Calculated properties

## MnP-type zirconium monotelluride in Pnma, under +1.5% shear between [010] and [001]
r2SCAN meta-GGA results
density of states within about 0.2 eV of the Fermi energy: 0.391 states/eV per atom
strain energy: 0.866 meV per atom
shear stress: 0.743 GPa

## TiTaRe3 in Fmm2
WC results
density of states within about 0.2 eV of the Fermi energy: 0.632 states/eV per atom

## Ti4GaC2O in P-6m2
DFT-LDA results
density of states within about 0.2 eV of the Fermi energy: 0.378 states/eV per atom

## SrMgSi4 in P6/mmm
rSCAN results
density of states within about 0.2 eV of the Fermi energy: 0.438 states/eV per atom

## Hf2Zr2C3O in R-3m, under 15 GPa pressure
vdW-DF-cx results
density of states within about 0.2 eV of the Fermi energy: 0.281 states/eV per atom

## HfZrTaTe6 in R3
rev-vdW-DF2 results
density of states within about 0.2 eV of the Fermi energy: 0.537 states/eV per atom

## SrPtGa2Si in I4mm, under 5 GPa pressure
DFT (PBEsol) results
density of states within about 0.2 eV of the Fermi energy: 0.382 states/eV per atom

## SrY4Ag5 in P4/mmm
N12 results
remark: doubtful
density of states within about 0.2 eV of the Fermi energy: 0.705 states/eV per atom

## BeSn2HgSe4 in P2/m
HSE06 hybrid DFT results
density of states within about 0.2 eV of the Fermi energy: 0.136 states/eV per atom

## BaAl2SnO6 in P4/mmm, on the lattice of BaTi2SnO6
r2SCAN meta-GGA results
density of states within about 0.2 eV of the Fermi energy: 0.347 states/eV per atom

## Mn2Mo3Pt2Ni3 in P4/mmm, +2% biaxial strain in the (110) plane, other dimensions held
BEEF-vdW results
density of states within about 0.2 eV of the Fermi energy: 0.837 states/eV per atom
spin polarisation near the Fermi level: -6.98 %
largest atomic spin magnetic moment: 3.564 μ_B

## RhCu4Al5 in C2/m, +1.5% (010) biaxial strain
MS0 results
density of states within about 0.2 eV of the Fermi energy: 0.278 states/eV per atom

## Ag5Si in C2/m
WC results
density of states within about 0.2 eV of the Fermi energy: 0.251 states/eV per atom

## Hf2N in I41/amd, +2.4% uniaxial strain along [110]
r2SCAN meta-GGA results
density of states within about 0.2 eV of the Fermi energy: 0.421 states/eV per atom
uniaxial stress σ (positive in tension): 5.348 GPa

## FeMn2PtNi4 in Pmmm
v2-sregTM results
remark: not the ground state
density of states within about 0.2 eV of the Fermi energy: 0.539 states/eV per atom
spin polarisation near the Fermi level: -20.17 %
largest atomic spin magnetic moment: 3.536 μ_B

## Hf5Ga2C3 in R-3m
TM results
density of states within about 0.2 eV of the Fermi energy: 0.261 states/eV per atom